First-principles data

Task: estimate the r2SCAN result for YRhZn (space group P31m).
Answer: a-axis lattice constant 7.100 Å and unit cell dimension c 3.864 Å

Task: estimate the PBEsol result for Sc3ZrO6 (space group P21/m).
Answer: density of states within about 0.4 eV of the Fermi energy 0.117 states/eV per atom, Hill shear modulus 94.69 GPa, Young's modulus E in the Hill approximation 245.4 GPa, Poisson's ratio ν<sub>H</sub> in the Hill approximation 0.296, longitudinal wave velocity of the polycrystalline aggregate 8.151 km s⁻¹ and isotropic aggregate V<sub>S</sub> 4.389 km s⁻¹